Calculated properties

Crystal; Space group; Case; Theory; Remark; Result
aluminium (Al); No. 225; random distribution of Ir on the Al sublattice, c = 12.0/100 per lattice site, no phonons, direction-averaged; PBEsol + Kubo-Greenwood; -; "ρ0 55.8 μΩ cm; residual electrical resistivity normalized by defect concentration 4.6 μΩ cm per % of sites"
Co50Ti50 in amorphous form; -; liquid-quenched, aligned initial moments, atoms fixed, σ = σ↑ + σ↓; r2SCAN + Kubo-Greenwood on PBEsol geometries; "the same calculation in PBEsol missed its lab check on glasses; spin mixing could raise it; some moments ended antiparallel, which may not be the lowest order; this functional tends to overestimate metals' moments; a learned potential made the glass"; zero-temperature resistivity 202 μΩ cm
amorphous Ti36Al24N40; -; melt-quenched, atoms at rest; r2SCAN + Kubo-Greenwood on PBEsol geometries; "this method missed its lab check on glasses; the true value may be far higher, owing to localization; a learned potential made the glass"; zero-temperature resistivity 305 μΩ cm
titanium disilicide (TiSi2); No. 70; random distribution of Mg on the Ti sublattice, 2.9 defects per 100 lattice sites, i.e. 9% of the Ti sublattice, static lattice, directionally averaged; LDA + Kubo-Greenwood on PBEsol geometries; -; "ρ0 75.5 μΩ cm; residual electrical resistivity normalized by defect concentration 26 μΩ cm per % of sites"
wolfram (W); No. 229; random distribution of Hf on the W sublattice, c = 12.0/100 per lattice site, no phonons, direction-averaged; LDA + Kubo-Greenwood on PBEsol geometries; spin-orbit coupling, which is left out, would probably raise it; "ρ0 14.9 μΩ cm; residual electrical resistivity normalized by defect concentration 1.2 μΩ cm per % of sites"
copper dialuminide (CuAl2); No. 140; random distribution of Pd on the Cu sublattice, 11.9 defects per 100 lattice sites, i.e. 36% of the Cu sublattice, static lattice, directionally averaged; r2SCAN + Kubo-Greenwood on PBEsol geometries; -; "ρ0 9.9 μΩ cm; residual electrical resistivity normalized by defect concentration 0.83 μΩ cm per % of sites"
cobalt monosilicide (CoSi); No. 198; randomly distributed O interstitials, defect-to-lattice-site ratio 6.2:100, initial spin moments aligned parallel, no thermal displacements, directional average, majority and minority spin channels as parallel resistors; PBEsol + Kubo-Greenwood; "not checked against measurements; spin mixing could raise it; unreliable and perhaps mostly an artifact, as the method gives even the perfect crystal a sizable resistivity; the host has few or slow carriers, so it may be off severalfold"; "ρ0 438 μΩ cm; residual electrical resistivity normalized by defect concentration 70 μΩ cm per % of sites"
cobalt metal (Co); No. 194; randomly distributed B interstitials, defect-to-lattice-site ratio 6.2:100, initial spin moments aligned parallel, no thermal displacements, directional average, majority and minority spin channels as parallel resistors; r2SCAN + Kubo-Greenwood on PBEsol geometries; "not checked against measurements; spin mixing could raise it; functionals differ widely on it; many defects may have changed form on relaxing; not fully relaxed; this functional tends to overestimate metals' moments"; "ρ0 34.7 μΩ cm; residual electrical resistivity normalized by defect concentration 5.6 μΩ cm per % of sites"
elemental ruthenium (Ru); No. 194; random distribution of Ni on the Ru sublattice, c = 3.1/100 per lattice site, no phonons, direction-averaged; r2SCAN + Kubo-Greenwood on PBEsol geometries; -; "ρ0 7.7 μΩ cm; residual electrical resistivity normalized by defect concentration 2.5 μΩ cm per % of sites"
Ru48Ta12N40 in amorphous form; -; quenched from the melt, no thermal motion; LDA + Kubo-Greenwood on PBEsol geometries; "the same calculation in r2SCAN missed its lab check on glasses; some light atoms bonded to each other; a learned potential made the glass"; zero-temperature resistivity 195 μΩ cm
molybdenum (Mo); No. 229; random distribution of F on the Mo sublattice, c = 3.0/100 per lattice site, no phonons, direction-averaged; r2SCAN + Kubo-Greenwood on PBEsol geometries; many defects may have changed form on relaxing; "ρ0 29.2 μΩ cm; residual electrical resistivity normalized by defect concentration 9.7 μΩ cm per % of sites"
Ti45Si30O25 in amorphous form; -; quenched from the melt, no thermal motion; r2SCAN + Kubo-Greenwood on PBEsol geometries; "this method missed its lab check on glasses; a learned potential made the glass"; zero-temperature resistivity 246 μΩ cm
tungsten monocarbide (WC); No. 187; random distribution of Cu on the W sublattice, 11.8 defects per 100 lattice sites, i.e. 24% of the W sublattice, static lattice, directionally averaged; PBEsol + Kubo-Greenwood; -; "ρ0 255 μΩ cm; residual electrical resistivity normalized by defect concentration 22 μΩ cm per % of sites"
Mo72Si18O10 in amorphous form; -; quenched from the melt, no thermal motion; r2SCAN + Kubo-Greenwood on PBEsol geometries; "this method missed its lab check on glasses; a learned potential made the glass"; zero-temperature resistivity 155 μΩ cm
Ti45C30N25 in amorphous form; -; quenched from the melt, no thermal motion; r2SCAN + Kubo-Greenwood on PBEsol geometries; "this method missed its lab check on glasses; the true value may be far higher, owing to localization; some light atoms bonded to each other; a learned potential made the glass"; zero-temperature resistivity 308 μΩ cm
Ta48Al12N40 in amorphous form; -; quenched from the melt, no thermal motion; r2SCAN + Kubo-Greenwood on PBEsol geometries; "this method missed its lab check on glasses; a learned potential made the glass"; zero-temperature resistivity 283 μΩ cm